Simulation summary

Compound; System; Functional; Lower end of the Ru–Ru bond-length range [Å]; Length of the longest ruthenium–ruthenium bond [Å]; Surface–adsorbate Ru–Zr bond length [Å]
clean (0001) surface of ruthenium; "surface Ru atom (bonded to 9 Ru, and to Zr of the adsorbate; 0.1 Å below the adsorbate-free surface's top heavy atom) beside intact adsorbed ZrCl4, coverage 0.99 per nm²"; r2SCAN+rVV10; 2.53; 2.73; 2.36